Experiment gives FeF2 (P42/mnm) a density of 4.28 g/cm³ (rutile) and a cohesive energy of 4.29 eV per atom (heats of formation). Calculations on rutile FeF2 [P42/mnm] with r2SCAN yield a crystallographic density Dx of 4.33 g/cm^3, a signed distance to the hull of all other phases (positive above) of -39 meV/atom and a cohesive energy per atom of 4.51 eV/atom.
Calculations on TlBa2UO6 [Fm-3m] (no spin) with r2SCAN+U yield a crystallographic density Dx of 7.78 g/cm^3 and a total DOS at the Fermi energy of 0.884 per eV per atom.
With r2SCAN, we obtain for hexagonal RbOsO3 [P-6m2, No. 187] a crystallographic density Dx of 6.44 g/cm^3, a signed distance to the hull of all other phases (positive above) of 21 meV/atom and a cohesive energy per atom of 4.89 eV/atom.
Calculations on hexagonal LuRu3B2 [P6/mmm, No. 191] with r2SCAN yield a crystallographic density Dx of 10.77 g/cm^3, a signed distance to the hull of all other phases (positive above) of -12 meV/atom, a cohesive energy per atom of 6.44 eV/atom and a total DOS at the Fermi energy of 0.59 per eV per atom.
With r2SCAN, we obtain for orthorhombic La3Re5Si7 [Pmm2, No. 25] a crystallographic density Dx of 9.23 g/cm^3, a cohesive energy per atom of 5.95 eV/atom and a total DOS at the Fermi energy of 0.454 per eV per atom.
When Li2EuGeS4 (I-42m) is measured, the density is 3.694 g/cm³ (tetragonal, 173 K, calculated from X-ray cell). With r2SCAN, we obtain for tetragonal Li2EuGeS4 [I-42m, No. 121] a crystallographic density Dx of 3.70 g/cm^3, a signed distance to the hull of all other phases (positive above) of -23 meV/atom and a cohesive energy per atom of 4.04 eV/atom.
Calculations on Fe5Al3O12 [Pc] with r2SCAN yield a crystallographic density Dx of 4.58 g/cm^3, a signed distance to the hull of all other phases (positive above) of 71 meV/atom and a cohesive energy per atom of 5.63 eV/atom.
With r2SCAN+rVV10, we obtain for BeCN2 [R3m] a crystallographic density Dx of 2.28 g/cm^3 and a cohesive energy per atom of 5.81 eV/atom.